a single Ag adatom at a B step (with a triangular microfacet) of Hf(0001) / DFT-PBEsol / distance to the nearest Hf atom (at the step's foot): 2.81 Å / magnitude of its Hirshfeld spin moment (at the step's foot): 0.00 μB